When Mn substituting for Mg in geikielite (MgTiO3) in R-3 (1 in 8) is calculated with DFT-HSE06 (remark: doubtful: it includes the strain energy of another functional's geometry), the substitution energy is 1.83 eV.
When I substituting for Te (site 3 of 3) in CdZn3SeTe3 in R3m (1 in 12) is calculated with r2SCAN-L (remark: doubtful: it includes the strain energy of another functional's geometry), the substitution energy is 1.30 eV.
When the point defect Pd_Si in tetragonal yttrium disilicide (1/20 substitution) is calculated with r2SCAN+D3(BJ)-ATM, the substitution energy is -2.74 eV.
We ran DFT-r2SCAN on the point defect Mn_Mg in Zn₂Au₄LaMg in R3̄m (1/4 substitution) and found that its substitution energy is 0.60 eV.
When the point defect Al_Ni in Ni₃Mg₂B in R3̄m (1/12 substitution) is calculated with DFT-r2SCAN, the substitution energy is -0.06 eV.
We ran DFT-HSE06 on the point defect Cd_Nb in wolframite indium orthoniobate (1/4 substitution) (remark: doubtful: it includes the strain energy of another functional's geometry) and found that its substitution energy is 12.71 eV.
We ran DFT-r2SCAN on the point defect Pb_Sn in SnNiZr₄ in P4/mcc (1/4 substitution) and found that its substitution energy is 0.77 eV.
We ran DFT-r2SCAN on the point defect Zn_Li (site 2 of 3) in Li₅HF₄ in R3̄m (1/20 substitution) and found that its substitution energy is 3.83 eV.
We ran DFT-r2SCAN on the point defect Lu_Sr in ZnSrF₄ in C2/c (1/4 substitution) and found that its substitution energy is 1.06 eV.
When the point defect Pb_Bi (5-fold site) in Bi₃Ag₄Ba₂Sb in C222 (1/9 substitution) is calculated with PET-OMat-S (machine-learned potential), the substitution energy is 0.50 eV.
When W substituting for Nb in HfNb2C3 in P-3m1 (1 in 8) is calculated with DFT (LDA), the substitution energy is 1.34 eV.
We ran DFT-HSE06 on the point defect Zr_Ca in RhCa₃Sr in R3̄m (1/21 substitution) and found that its substitution energy is 0.50 eV.
When the point defect N_Se in CdCu₂SiSe₄ in I4̄2m (1/16 substitution) is calculated with SevenNet-l3i5 (machine-learned potential), the substitution energy is 1.36 eV.
When Pt substituting for Co in Ta2CoSi2 in C2/m (1 in 6) is calculated with DFT-r2SCAN, the substitution energy is 0.17 eV.
When the point defect Au_Rh in PtRh₂Ir in P4/mmm (1/16 substitution) is calculated with DFT-r2SCAN, the substitution energy is 0.98 eV.
When the point defect Al_Ge (site 6 of 8) in Ge₄Si₃ in Cm (1/24 substitution) is calculated with DFT (LDA) (remark: doubtful: it includes the strain energy of another functional's geometry), the substitution energy is 0.32 eV.
We ran DFT-r2SCAN on the point defect Se_I (2-fold site) in Bi₆PbPtI₁₂ in R3̄ (1/24 substitution) (remark: doubtful: it includes the strain energy of another functional's geometry) and found that its substitution energy is 0.76 eV.
We ran DFT-PBEsol on the point defect Hf_U in Cu₂UGe₂ in I4/mmm (1/5 substitution) and found that its substitution energy is -0.32 eV.
We ran PET-MAD-S 1.6 (machine-learned potential) on Bi substituting for Al in Nb2AlC MAX phase in P63/mmc (1 in 8) and found that its substitution energy is 1.32 eV.
We ran DFT-HSE06 on the point defect Pb_Bi (site 2 of 3) in Bi₄RhLa₂ in P4̄m2 (1/16 substitution) and found that its substitution energy is 0.42 eV.
We ran SCAN on the point defect Bi_Te in ordered PbSe₀.₇₅Te₀.₂₅ in P4/mmm (1/4 substitution) (remark: doubtful: it includes the strain energy of another functional's geometry) and found that its substitution energy is 1.40 eV.
When Sc substituting for Ti in TiTaAl4 in Cmcm (1 in 6) is calculated with LAK (remark: doubtful: it includes the strain energy of another functional's geometry), the substitution energy is 0.00 eV.
When In substituting for Al (next to 3 P and 1 Si) in AlSiP in P3m1 (1 in 18) is calculated with DFT-r2SCAN, the substitution energy is 0.69 eV.
When the point defect Ge_As in Pd₂AsTe in P2₁/c (1/8 substitution) is calculated with BEEF-vdW (remark: doubtful: it includes the strain energy of another functional's geometry), the substitution energy is -0.25 eV.